LDA predicts that a P dopant on an O site (next to 1 Ir) in tetragonal Ba2IrO4 [I4/mmm, No. 139] (sublattice concentration 1/20) has a density of electronic states g(E) within roughly 0.4 eV on either side of the Fermi level of 0.490 states/eV per atom.